Computed values

HSE06-D3(BJ)//r²SCAN+rVV10 with a CCSD(T) cluster correction predicts that the etch step (*N)2(*NH)Si(OH) + HF(g) → (*N)(*NH)SiF(OH) + *NH (HF breaking the Si-N back bond (to *N), with a neighbouring group of the surface as the proton's relay) on β-Si3N4(0001) (OH: 6.0 nm⁻², NH: 6.0 nm⁻²) (in-plane cell area of 1.50 nm²) (remark: not checked against measurements; the surface is metastable, as it has a lower form) has an energy change on adsorption of the intact reactant (negative if bound) of -0.46 eV and a relative energy of the product (separated reactants = 0) of 0.22 eV.

r²SCAN+rVV10 gives a single W adatom on Ta(110) with Si in a quarter of its top layer (remark: this method missed its lab check on metal adatoms; the added element's arrangement is assumed; one such structure, met by chance) an adsorption energy relative to the gas-phase atom after incorporation into or restructuring of the surface of -7.360 eV.